First-principles data

We ran PBEsol ΔSCF on r2SCAN+rVV10 geometries on a surface Ta atom (bonded to 5 N, and to N of the adsorbate; 0.5 Å below the adsorbate-free surface's top heavy atom; one of 2 alike) beside intact adsorbed NH2 on distorted, bare (100) slab of cubic TaN (coverage 0.65 per nm²) (remark: its lab check passed, but had no case like this; the thin slab distorts; the surface is metastable, as it has a lower form; the slab is probably too thin, so it may be 0.4 eV off; its calibration, in a metal, may not carry over) and found that its binding energy of the Ta 4f7/2 photoemission line (zero at the Fermi level, calibrated using one measured line) is 23.61 eV.